DFT results

| Compound | Space group | Case | Theory | Remark | Result | experiment |
|---|---|---|---|---|---|---|
| hexagonal MoSSe | P-6m2, #187 | Cl_Se, 1 in every 8 substituted | r²SCAN | doubtful: it includes the strain energy of another functional's geometry | substitutional energy 0.7 eV | - |
| tetragonal ordered Sn0.25Si0.75 | P-4m2, #115 | neutral V_Si (next to 2 Si and 2 Sn), 32 atoms per supercell | GGA-PBEsol | doubtful | total magnetic moment per cell 0.496 μB; maximum site-projected spin moment 0.040 μB | - |
| Pb4Hf2TiSnO12 | Imm2 | - | GGA-PBE | - | mass density 9.046 g cm⁻³; mean nearest-neighbor separation 2.095 Å; cell length a 8.184 Å; length of lattice vector b 8.235 Å; unit-cell edge length c 8.413 Å; average distance from Ti to its 5 nearest neighbors 1.965 Å | - |
| monoclinic ordered TiSi0.5Ge0.5 | C2/m, #12 | (010) face, slab thickness = 3.7 Å | GGA-PBE | - | D(E) averaged from about 0.2 eV below to about 0.2 eV above EF 1.634 states/eV per atom | - |
| monoclinic BiSb | P2_1/m, #11 | (010) face, slab thickness = 6.7 Å | rVV10 | doubtful: it includes the strain energy of another functional's geometry | surface energy 0.6 J/m^2 | - |
| rhombohedral CaCN2 | R-3m, #166 | Ga_C, 1 in every 8 substituted | r²SCAN | - | total magnetic moment per cell 0.937 μB; maximum site-projected spin moment 0.215 μB | - |
| α-MoB2 | P6/mmm | (11-20) surface, 10.6 Å film | LDA | doubtful: it includes the strain energy of another functional's geometry | surface energy 2.8 J/m^2 | - |
| NaCl-type BaO | - | (001) face, slab thickness = 13.7 Å | GGA-PBEsol | - | VBM depth below vacuum 3.1 eV | BaO (Fm-3m): ionisation energy = 5 eV (photoemission threshold) |
| ordered In0.5Ga0.5S | - | 2D form | HSE06@PBE | - | theoretical bandgap energy 2.8 eV | - |
| 1T-HfS2 | P-3m1 | sheet, 1 layer | HSE | - | electron affinity 4.9 eV | - |
| RuRh | R-3m | neutral Ru vacancy, 32-atom cell, Rh-rich | GGA-PBEsol | - | formation energy 2.3 eV | - |
| InAl3N2As2 | Pm | - | GGA-PBE | - | average distance from As to its 4 nearest neighbors 2.433 Å | - |
| rock-salt CdO | - | - | GGA-PBEsol | doubtful: it includes the strain energy of another functional's geometry | heat of formation -1.1 eV per atom | formation enthalpy = -258.2 kJ/mol (fcc, 298 K) |
| tetragonal La4MnFeCo2Si4 | I-42m, #121 | - | GGA-PBEsol | - | mean atomic volume 19 A^3/atom | - |
| tiemannite (HgSe) | - | - | GGA-PBEsol | - | cell length a 6.146 Å; mass density 7.998 g cm⁻³; mean nearest-neighbor separation 2.661 Å; closest atom–atom distance 2.661 Å | a = 6.084 Å (cubic), density = 8.26 g/cm³ (cubic) |
| trigonal NbMo2S3Se3 | P3m1, #156 | - | GFN1-xTB (tight binding) | - | D(E) averaged from about 0.4 eV below to about 0.4 eV above EF 0.377 states/eV per atom | - |